- Ra2H (P3m1, #156): r²SCAN+rVV10 formation energy -0.24 eV/atom
- RuP8 (C2/m, #12): r²SCANh formation energy -0.25 eV/atom
- BaGa7 (P4/mmm, #123): r2SCAN meta-GGA formation energy -0.33 eV/atom
- Li2MoO3(TeO3) (R3): r²SCAN+rVV10 formation energy -1.92 eV/atom
- BaAuIn3 (I4mm): r²SCAN+rVV10 formation energy -0.61 eV/atom
- RbSO2F (P21/m): r2SCAN meta-GGA formation energy -1.92 eV/atom
- KPO3 (P21/c, #14): r2SCAN meta-GGA formation energy -2.45 eV/atom; vs experiment: KPO3 (monoclinic, P21/c): formation enthalpy = -1246 kJ/mol, or -2.583 eV/atom
- HfSeI2 (C2/m, #12): GGA-PBE formation energy -1.06 eV/atom
- MgZnP2 (P4/mmm): GGA-PBEsol formation energy -0.03 eV/atom
- CuSi6P3 (Imm2, #44): r2SCAN meta-GGA formation energy -0.14 eV/atom
- Ca3Zr2TiO9 (Pnma): r2SCAN meta-GGA formation energy -3.53 eV/atom
- CI4 (I-42m): r²SCAN+D4 formation energy 0.55 eV/atom
- InAlTe2 (R3m): HSE06+D3 formation energy -0.37 eV/atom
- BaPd2Cd (R-3m, #166), no spin: r2SCAN meta-GGA formation energy -0.57 eV/atom
- LiSrIn2 (P4/mmm, #123): r²SCAN+rVV10 formation energy -0.30 eV/atom
- ScAlSe3 (C2/m): rev-vdW-DF2 formation energy -1.26 eV/atom